Simulation summary

At the DD-RSH-CAM level, Ta at an interstitial site (Ta$_{i}$) in ordered In$_{0.125}$Al$_{0.875}$N in Cm, no. 8 (chemically ordered alloy) (remark: this charge state isn't settled) shows a Ta–N nearest-neighbour bond length for charge +5 of 1.97 Å, a Ta–N nearest-neighbour bond length for charge +4 of 1.89 Å, a Ta–N nearest-neighbour bond length for charge +3 of 2.05 Å, a Ta–N nearest-neighbour bond length for charge +2 of 2.07 Å, a Ta–N nearest-neighbour bond length for charge +1 of 2.03 Å and a Ta–N nearest-neighbour bond length for charge 0 of 2.07 Å.
At the hybrid DFT (HSE06) level, Ta at an interstitial site (Ta$_{i}$) in h-BN in P6$_3$/mmc, no. 194 shows a Ta–N nearest-neighbour bond length for charge +2 of 2.32 Å, a Ta–N nearest-neighbour bond length for charge +1 of 2.31 Å, a Ta–B nearest-neighbour bond length for charge 0 of 2.31 Å and a Ta–B nearest-neighbour bond length for charge -1 of 2.29 Å.
At the hybrid DFT (HSE06) level, a Ta atom occupying a Si lattice site (TaSi) in alpha-Si$_3$N$_4$ (6c Wyckoff site, 4 N neighbors, mean distance 1.74 Å) shows a Ta–N nearest-neighbour bond length for charge +1 of 1.91 Å, a displacement of Ta from the lattice site in charge state +1 of 0.11 Å, a Ta–N nearest-neighbour bond length for charge 0 of 1.94 Å, a displacement of Ta from the lattice site in charge state 0 of 0.16 Å, a Ta–N nearest-neighbour bond length for charge -1 of 1.98 Å and a displacement of Ta from the lattice site in charge state -1 of 0.31 Å.
At the DFT (r2SCAN) level, a Ta atom occupying a Ga lattice site (TaGa) in ordered Ga$_{0.125}$Al$_{0.875}$N in Cm, no. 8 (chemically ordered alloy) shows a Ta–N nearest-neighbour bond length for charge -1 of 1.95 Å and a displacement of Ta from the lattice site in charge state -1 of 0.30 Å.
At the DD-RSH-CAM level, a Ta atom occupying an Al lattice site (TaAl) in YAl$_3$N$_4$ in Cm, no. 8 (ordered alloy, Wyckoff position 2a, coordinated by 4 N at an average distance of 1.95 Å) shows a Ta–N nearest-neighbour bond length for charge -1 of 1.93 Å and a displacement of Ta from the lattice site in charge state -1 of 0.33 Å.
According to hybrid DFT (HSE06), Ta at an interstitial site (Ta$_{i}$) in wurtzite InN in P6$_3$mc, no. 186 (remark: the guest may have taken a host atom's site) has a Ta–N nearest-neighbour bond length for charge +5 of 1.95 Å.
According to DD-RSH-CAM, a Ta atom occupying a B lattice site (TaB) in Al$_7$BN$_8$ in Cm, no. 8 (chemically ordered alloy) has a Ta–N nearest-neighbour bond length for charge -1 of 2.14 Å, a displacement of Ta from the lattice site in charge state -1 of 0.34 Å, a Ta–N nearest-neighbour bond length for charge -2 of 2.06 Å, a displacement of Ta from the lattice site in charge state -2 of 0.36 Å, a Ta–N nearest-neighbour bond length for charge -4 of 2.05 Å and a displacement of Ta from the lattice site in charge state -4 of 0.35 Å.
According to DD-RSH-CAM, a Ta atom occupying an Al lattice site (TaAl) in wurtzite AlN in P6$_3$mc, no. 186 has a Ta–N nearest-neighbour bond length for charge -1 of 2.07 Å and a displacement of Ta from the lattice site in charge state -1 of 0.25 Å.